First-principles data

compound, case, theory, remark, average bond length of 2-fold coordinated Cl at the surface with the higher vacuum level [Å], Bader charge averaged over Cl atoms bound to 2 cations on the face of higher vacuum level [e], average bond length of 3-fold coordinated O at the surface with the higher vacuum level [Å], Bader charge averaged over O atoms bound to 3 cations on the face of higher vacuum level [e], average bond length of 4-fold coordinated O at the surface with the higher vacuum level [Å], Bader charge averaged over O atoms bound to 4 cations on the face of higher vacuum level [e]
a free-standing (-111) film of 5 cation layers cut from monoclinic (P21/c) Hf0.5Zr0.5O2, "Hf and Zr in alternate planes, with 1 × (O replaced by 2 Cl) on each face per 44 Å² cell", r²SCAN+rVV10, not checked against measurements, 2.65, -0.68, 2.11, -1.30, 2.18, -1.34